Computed values

SOGGA predicts that an arsenic atom occupying a titanium lattice site (As_Ti) in antiferrodistortive strontium titanium trioxide (sublattice concentration 1/8) has a substitution energy of 6.33 eV.
r²SCAN predicts that the neutral tungsten self-interstitial (W_i) in WCs2ClBr5 (I4mm) (cell size N_atoms = 36) has a density of states within about 0.4 eV of the Fermi level of 0.741 states/eV per atom.
HSE predicts that ordered Zr0.5Ti0.5NiGe (P-4m2) has a shear modulus (Hill average) of 91.82 GPa, a Young's modulus (Hill average) of 230.4 GPa, an energy of mixing from TiNiGe and ZrNiGe in the F-43m structure of 21.71 meV/atom, a Poisson's ratio (Hill average) of 0.255, a longitudinal speed of sound in a polycrystal of 6.274 km/s and a transverse speed of sound in a polycrystal of 3.599 km/s.
GGA-PBEsol predicts that HfScN2 (P4/mmm) has a density of states within about 0.2 eV of the Fermi level of 0.209 states/eV per atom and a mean Fermi velocity of 9.226 10⁵ m/s.